Simulation summary

1. rhombohedral Ga2Mg2Ca2Ba (R-3m): r2SCAN meta-GGA electronic density of states at the Fermi level N(EF) 0.36 per eV per atom
2. CaAl2Ge2 (P-3m1): r2SCAN meta-GGA electronic density of states at the Fermi level N(EF) 0.053 per eV per atom
3. hexagonal Pt3Zr (P63/mmc): r2SCAN meta-GGA electronic density of states at the Fermi level N(EF) 0.18 per eV per atom
4. cubic Zn2Ti4O (Fd-3m): r2SCAN meta-GGA electronic density of states at the Fermi level N(EF) 0.52 per eV per atom